{"compound": "GeSeS", "space_group": "I-42d", "system": "random solid solution", "method": "HSE06", "band gap from the valence band maximum to the conduction band edge near k = (0.23, 0, 1) [eV]": 2.88, "gap from the valence-band maximum to the conduction-band edge at zone-boundary k = (0.5, 0.5, 0) [eV]": 3.05}
{"compound": "Lu0.125Bi0.875VO4", "space_group": "I4_1/amd", "system": "random solid solution", "method": "HSE06", "Eg to the CB edge at Γ [eV]": 4.21}
{"compound": "PtSeS", "space_group": "P-3m1", "system": "random solid solution", "method": "HSE06", "band gap from the valence band maximum to the conduction band edge near k = (0.28, 0.33, 0.05) [eV]": 0.86, "band gap from the valence band maximum to the conduction band edge near k = (0.11, 0.17, 0.45) [eV]": 0.94}
{"compound": "Sr0.917Ca0.083Ta2O6", "space_group": "Pnma", "system": "random solid solution", "method": "HSE06", "band gap from the valence band maximum to the conduction band edge near k = (0, 0.25, 0) [eV]": 5.16}
{"compound": "Bi2S2.688Se0.312", "space_group": "Pnma", "system": "random solid solution", "method": "HSE06", "band gap from the valence band maximum to the conduction band edge near k = (0, 0.26, 0) [eV]": 2.07, "band gap from the valence band maximum to the conduction band edge near k = (0, 0.14, 0) [eV]": 2.10, "band gap from the valence band maximum to the conduction band edge near k = (0.31, 0.31, 0) [eV]": 2.11}
{"compound": "Ba0.65Ca0.35MoO4", "space_group": "I4_1/a", "system": "random solid solution", "method": "HSE06", "band gap from the valence band maximum to the conduction band edge near k = (0.38, 0.36, 1) [eV]": 5.49}
{"compound": "BaMo0.9W0.1O4", "space_group": "I4_1/a", "system": "random solid solution", "method": "HSE06", "gap from the valence-band maximum to the conduction-band edge at zone-boundary k = (0, 0, 1) [eV]": 5.67, "band gap from the valence band maximum to the conduction band edge near k = (0.38, 0.36, 1) [eV]": 5.72, "band gap from the valence band maximum to the conduction band edge near k = (0.3, 0.06, 1) [eV]": 5.84}
{"compound": "Mg0.65Zn0.35WO4", "space_group": "P2/c", "system": "random solid solution", "method": "HSE06", "band gap from the valence band maximum to the conduction band edge near k = (0.26, 0.36, −0.25) [eV]": 4.92, "Eg to the CB edge at Γ [eV]": 5.00, "band gap from the valence band maximum to the conduction band edge near k = (0.4, 0.29, 0.11) [eV]": 5.01, "band gap from the valence band maximum to the conduction band edge near k = (0.24, 0.5, 0.39) [eV]": 5.06}